Computed values

complexation equilibrium [PtCl₅(H₂O)]⁻(aq) + Cl⁻(aq) ⇌ [PtCl₆]²⁻(aq) + H₂O / r2SCAN-D4/SMD//B3LYP-D4 with 12 explicit outer waters (remark: the same calculation in ωB97M-V/SMD missed its lab check; the method's mean absolute error on like measurements is 1.9 log units) / log10 of the stability constant at 25 °C -1.6
[Cu(H$_{2}$O)$_{6}$]²⁺(aq) + CH$_{4}$N$_{2}$S(aq) ⇌ [Cu(CH$_{4}$N$_{2}$S)(H$_{2}$O)$_{5}$]²⁺(aq) + H$_{2}$O, ligand, in any protonation state: thiourea / PBE0-D3(BJ)/SMD//B3LYP-D4 with no outer waters (remark: the same calculation in ωB97M-V/SMD missed its lab check; the method's mean absolute error on like measurements is 8.8 log units; a structure keeps a stray imaginary mode) / log10 of the stability constant at 25 °C 4.3
the aqueous equilibrium [Y(H2O)8]³⁺ + SO4²⁻ ⇌ [Y(SO4)(H2O)7]⁺ + H2O, ligand, in any protonation state: sulfate / ωB97M-V/SMD//B3LYP-D4 with 12 explicit outer waters plus a DLPNO-CCSD(T) correction found without them (remark: the same calculation in ωB97M-V/SMD missed its lab check; the method's mean absolute error on like measurements is 2.3 log units) / log10 of the stability constant at 25 °C 6.3
complexation equilibrium [PtCl₃(H₂O)]⁻(aq) + Cl⁻(aq) ⇌ [PtCl₄]²⁻(aq) + H₂O / r2SCAN-D4/SMD//B3LYP-D4 with 12 explicit outer waters (remark: the same calculation in ωB97M-V/SMD missed its lab check; the method's mean absolute error on like measurements is 1.9 log units) / log10 of the stability constant at 25 °C -1.5
reaction [Au(H$_{2}$O)$_{4}$]³⁺ + C$_{3}$H$_{3}$N$_{2}$⁻ ⇌ [Au(C$_{3}$H$_{4}$N$_{2}$)(OH)(H$_{2}$O)$_{2}$]²⁺ + H$_{2}$O in aqueous solution, ligand, in any protonation state: pyrazole / PBE0-D3(BJ)/SMD//B3LYP-D4 with 12 explicit outer waters (remark: the same calculation in ωB97M-V/SMD missed its lab check; the method's mean absolute error on like measurements is 2.2 log units) / log10 of the stability constant at 25 °C 25.5
[Fe(NH$_{3}$)$_{5}$(H$_{2}$O)]²⁺(aq) + NH$_{3}$(aq) ⇌ [Fe(NH$_{3}$)$_{6}$]²⁺(aq) + H$_{2}$O / ωB97M-V/C-PCM//B3LYP-D4 with no outer waters (remark: the same calculation in ωB97M-V/SMD missed its lab check) / log10 of the stability constant at 25 °C 0.8
the aqueous equilibrium [Zn(H2O)6]²⁺ + C3H10N2 ⇌ [Zn(C3H10N2)(H2O)4]²⁺ + 2 H2O, ligand, in any protonation state: 1,3-diaminopropane / ωB97M-V/SMD//B3LYP-D4 with no outer waters (remark: this method missed its lab check; the method's mean absolute error on like measurements is 8.1 log units) / log10 of the stability constant at 25 °C 11.0 / standard Gibbs energy of reaction (Δ$_{r}$G°) at 25 °C -62.7 kJ mol⁻¹
reaction [Ru(H$_{2}$O)$_{6}$]³⁺ + CHN$_{4}$⁻ ⇌ [Ru(CH$_{2}$N$_{4}$)(OH)(H$_{2}$O)$_{4}$]²⁺ + H$_{2}$O in aqueous solution, ligand, in any protonation state: tetrazolate / PBE0-D3(BJ)/SMD//B3LYP-D4 with no outer waters (remark: the same calculation in ωB97M-V/SMD missed its lab check; the method's mean absolute error on like measurements is 8.8 log units) / log10 of the stability constant at 25 °C 21.9
ligand substitution [In(H$_{3}$SiO$_{4}$)(H$_{2}$O)$_{5}$]²⁺ + H$_{3}$SiO$_{4}$⁻ ⇄ [In(H$_{3}$SiO$_{4}$)$_{2}$(H$_{2}$O)$_{4}$]⁺ + H$_{2}$O in aqueous medium, ligand, in any protonation state: silicate / PBE0-D3(BJ)/SMD//B3LYP-D4 with no outer waters (remark: the same calculation in ωB97M-V/SMD missed its lab check; the method's mean absolute error on like measurements is 8.8 log units) / log10 of the stability constant at 25 °C 15.0
aqueous-phase conversion of [In(H$_{2}$O)$_{6}$]³⁺ to [In(C$_{3}$H$_{5}$NO$_{2}$S)(H$_{2}$O)$_{4}$]⁺ by uptake of C$_{3}$H$_{5}$NO$_{2}$S²⁻ and loss of 2 H$_{2}$O, ligand, in any protonation state: L-cysteinate / r2SCAN-D4/SMD//B3LYP-D4 with 12 explicit outer waters (remark: the same calculation in ωB97M-V/SMD missed its lab check; the method's mean absolute error on like measurements is 1.9 log units) / log10 of the stability constant at 25 °C 18.9
the aqueous equilibrium [Al(C2H5NO2)(OH)(H2O)4]²⁺ + C2H4NO2⁻ ⇌ [Al(C2H4NO2)2(H2O)2]⁺ + 3 H2O, ligand, in any protonation state: glycinate / ωB97M-V/SMD//B3LYP-D4 with 12 explicit outer waters (remark: this method missed its lab check; the method's mean absolute error on like measurements is 1.8 log units) / log10 of the stability constant at 25 °C 9.5 / standard Gibbs energy of reaction (Δ$_{r}$G°) at 25 °C -54.0 kJ mol⁻¹
the aqueous equilibrium [Cu(C3H4N2)(H2O)2]⁺ + C3H4N2 ⇌ [Cu(C3H4N2)2]⁺ + 2 H2O, ligand, in any protonation state: imidazole / PBE0-D3(BJ)/SMD//B3LYP-D4 with 12 explicit outer waters (remark: the same calculation in ωB97M-V/SMD missed its lab check; the method's mean absolute error on like measurements is 2.2 log units; a structure keeps a stray imaginary mode) / log10 of the stability constant at 25 °C 6.3
[SnCl(H$_{2}$O)$_{3}$]⁺ + Cl⁻ ⇌ [SnCl$_{2}$(H$_{2}$O)$_{2}$] + H$_{2}$O in water / DLPNO-CCSD(T)/CBS//B3LYP-D4 plus ωB97M-V/SMD solvation with no outer waters (remark: the same calculation in ωB97M-V/SMD missed its lab check; the method's mean absolute error on like measurements is 9.5 log units) / log10 of the stability constant at 25 °C 11.2
replacement of H$_{2}$O in [SbF$_{3}$(H$_{2}$O)$_{2}$] by F⁻ to form [SbF$_{4}$(H$_{2}$O)]⁻ in aqueous solution / ωB97M-V/C-PCM//B3LYP-D4 with no outer waters (remark: the same calculation in ωB97M-V/SMD missed its lab check) / log10 of the stability constant at 25 °C 15.0
the aqueous equilibrium [Fe(H2O)6]³⁺ + C3H2O4²⁻ ⇌ [Fe(C3H2O4)(H2O)4]⁺ + 2 H2O, ligand, in any protonation state: malonate / ωB97M-V/C-PCM//B3LYP-D4 with no outer waters (remark: the same calculation in ωB97M-V/SMD missed its lab check) / log10 of the stability constant at 25 °C 42.1
reaction [Fe(C$_{2}$O$_{4}$)(H$_{2}$O)$_{4}$]⁺ + C$_{2}$O$_{4}$²⁻ ⇌ [Fe(C$_{2}$O$_{4}$)$_{2}$(H$_{2}$O)$_{2}$]⁻ + 2 H$_{2}$O in aqueous solution, ligand, in any protonation state: oxalate / ωB97M-V/SMD//B3LYP-D4 with no outer waters (remark: this method missed its lab check; the method's mean absolute error on like measurements is 8.1 log units) / log10 of the stability constant at 25 °C 20.5 / standard Gibbs energy of reaction (Δ$_{r}$G°) at 25 °C -116.8 kJ mol⁻¹